Computed values

| formula | space group | case | functional | remark | result |
|---|---|---|---|---|---|
| MgCd3Se2Te2 | P3m1 | - | PBEsol | - | computed largest energy gap near the Fermi level 0.329 eV; computed E_gap (HOMO-LUMO) 0.329 eV |
| SrMg5Pd2 | Immm | (010) surface, 12.2 Å thick | mBEEF | doubtful | electronic density of states near the Fermi level (within about 0.2 eV) 0.499 states/eV per atom |
| InAl5N3As3 | Cm | neutral Al-on-As antisite (site 2 of 3), 36-atom cell, from the pure elements | PET-OMAD-S (machine-learned potential) | - | formation energy 1.89 eV |
| Mg2CdY3Cu3 | Amm2 | - | PBEsol | - | ΔE_f -0.25 eV atom⁻¹ |
| BaPdTe | P63/mmc | neutral V_{Te}, supercell size: 24 atoms, reference: pure elements | PBEsol | - | formation energy 4.01 eV |
| tantalum disulphide (TaS2) | R-3m | Mg_{Ta}, 1 out of 8 | optB88-vdW | doubtful | electronic density of states near the Fermi level (within about 0.4 eV) 0.373 states/eV per atom |
| monoclinic InVO4 | C2/m | Hf substituting for V (site 1 of 2), 1 in 4 | HSE06 | doubtful: two programs disagree under PBEsol | ΔE_sub 0.33 eV |
| MgMnGe | - | (100) film, thickness ≈ 8 Å, In substituted for the outermost Mg | LDA | - | net magnetization 0.77 μB/atom |
| La4Zn2In | R-3m | - | r²SCAN+SOC | - | ΔE_f -0.31 eV atom⁻¹ |
| Mn2Ni4Zn3 | C2/m | (100) surface, 11.2 Å thick | HSE06 | - | electronic density of states near the Fermi level (within about 0.2 eV) 0.332 states/eV per atom; spin polarization ratio near the Fermi energy -19.27 %; largest on-site spin moment 4.234 Bohr magnetons |
| Mg2GePbP4 | I-4 | - | MACE-MPA-0 (machine-learned potential) | - | volume 24.7 Å3/atom |
| Mg2ZnO3 | Ama2 | (010) surface, 11.9 Å thick | r2SCAN | - | computed direct gap E_g,dir 2.583 eV |